[PET-OMat-S (machine-learned potential)] orthorhombic AuPdTa₅V [Pmm2, No. 25], SL with (m, n) = (1, 1): compression modulus = 186 GPa
[PBEsol] cubic Fe₄TaZn [F4̄3m, No. 216]: compression modulus = 219 GPa